DFT results

When orthorhombic titanium zinc nitride (Ti₃ZnN) in Cmcm is calculated with DFT-PBEsol, the DOS within ~0.4 eV of E_F is 0.712 states/eV per atom.